DFT results

Crystal  Symmetry  Method  Remark  Result
Ca2Br3Cl  Pm, #6  DFT (PBEsol)  doubtful  hole eff. mass (directional harmonic avg.) 1.390 m_0
ZnGeN2  R3m  PET-OMat-S (machine-learned potential)  -  elastic stiffness c44 69.00 GPa; ν_VRH 0.268; longitudinal wave velocity of the polycrystalline aggregate 6.534 km/s; S-wave velocity of the polycrystalline material 3.681 km/s; Debye temperature derived from elastic moduli 533.3 K